DFT results

formula; symmetry; case; functional; remark; result
diamond cubic elemental silicon; Fd-3m; substitutional iron dopant (Fe_Si); r²SCAN with HSE06 band edges; "a lower state may be missing; unreliable, as a larger cell changes the relaxation energy greatly; this method missed its lab check on levels"; "lattice relaxation energy for electron capture by the +1 charge state 0.12 eV; mean phonon energy Eph for capture of an electron by the +1 charge state 40 meV"
tetragonal SrTiO3; I4/mcm; Hg on Ti's site, charge -1, spin 1/2, about C1 symmetry, nucleus: Ti with 6 O at 1.86 to 2.03 Å, 3.95 Å from the atom with the most spin; r²SCAN on HSE06 geometries; "this charge is never the stable one; some of the distortion may be the host's own"; "⁴⁷Ti quadrupolar coupling constant -17.0 MHz; Voronoi spin population of the atom 0.015 electrons"
2H-molybdenum(IV) sulfide; -; pair made of a substitutional nitrogen impurity at the sulfur site and a substitutional chlorine impurity at the sulfur site (N_S–Cl_S), 2H polytype, at the measured lattice, charge -1, Cs symmetry, local vibrational mode: the 2nd highest of 4; PBEsol; -; harmonic frequency 579 cm⁻¹
silylated SiO2 (α-cristobalite, (101) face) with 2.4 –OSi(CH₃)₃ and 2.4 residual OH per nm²; -; "C atom (in a molecule with no bond to the surface; bonded to 3 H and N; one of 4 alike) of intact adsorbed Zr(NEtMe)4, adsorption density 0.61 nm⁻²"; HSE06 ΔSCF on r²SCAN+rVV10 geometries; "its lab check passed, but had no case like this; one of several forms of this termination"; C 1s core ionization energy (relative to the vacuum level of the surface with no adsorbate, calibrated using one experimental peak) 290.02 eV
wurtzite aluminium nitride; P6_3mc; pair made of a substitutional magnesium impurity at the aluminum site and a substitutional hafnium impurity at the aluminum site (Mg_Al–Hf_Al), energetically preferred configuration in each charge state; r2SCAN; not checked against measurements; "lowest principal value of the force dipole tensor at defect charge q = 0 (positive when it dilates the crystal) 10.1 eV; median of the three elastic dipole tensor eigenvalues for the defect with charge 0 (positive when the crystal tends to expand) 18.6 eV; maximum eigenvalue of the elastic dipole tensor Pij for q = 0 (positive = expansive) 19.9 eV"
Sc–O bond cleavage in ScF2(H2O)-OSc(OH)2(H2O) (a cluster model of Sc2O3) by HF2⁻ in aqueous solution; -; 3 additional explicit water molecules, 1 M etchant, pathway in which the metal first binds the incoming group; ωB97M-V/C-PCM//B3LYP-D4; "this method missed its lab check; the change with temperature is unreliable; the metal has fewer neighbors than in many solids, so may react far more easily than its film; the metal may hold too few waters; ωB97M-V's barriers on metals are below measured ones; forms with a further bridge, which can be much lower, were left out"; log10 of the per-bond transition state theory rate in s⁻¹ at 80 °C in 1 M etchant 6.0
glassy Al2SiO5; -; reaction Si-O + HCl → Si-Cl + H-O of one molecule with one Si-O bond, at one Si–O–Al linkage of 113° chosen for a low-energy product, scissile bond 1.61 Å, 4 O around the attacked Si, 1 Si and 1 Al around the leaving O; r²SCAN+rVV10; "this method missed its lab check on reaction energies; a learned potential made the glass; other bonds change too; the search is unsure in glasses with a metal; the molecule splits at another bond first"; "reaction free energy ΔG (T = 25 °C, p = 1 bar for each gas) 0.58 eV; reaction free energy ΔG (T = 400 °C, p = 1 bar for each gas) 1.15 eV; reaction free energy ΔG (T = 900 °C, p = 1 bar for each gas) 1.86 eV"
zinc-blende GaAs; F-43m; O on As's site, charge +1; HSE06 (partly with r²SCAN force constants) + T-matrix; "not checked against measurements; the defect's scattering is probably a little low; a charged defect's resonance can depend on the cell's size"; frequency of the lowest phonon-scattering resonance, sharp or broad, determined from scattering phase shifts 3.6 THz